Sb(N3)3 in R-3, (11-20) surface; r2SCAN+rVV10; γ_surf: 0.21 J/m^2
AcNi2As2 in I4/mmm, (116) surface, no spin; r²SCAN; γ_surf: 0.84 J/m^2
Sr32Ge8N31H (1-11) in P1; r²SCAN (remark: may be polar); γ_surf: 0.71 J/m^2
Fe3Al2Si3 in P-1, (10-1) surface, no spin; r²SCAN; γ_surf: 2.04 J/m^2
Ta3AgSe6 (001) in Cmc2_1; r²SCAN; γ_surf: 0.31 J/m^2
vanadium pentoxide (201) in P4_2/mbc; r²SCAN; γ_surf: 0.27 J/m^2
BaSrGaTaO6 in F-43m, (100) surface; r²SCAN; γ_surf: 1.26 J/m^2
Os4Y5Ge10 (210) in P4/mbm; r²SCAN; γ_surf: 1.47 J/m^2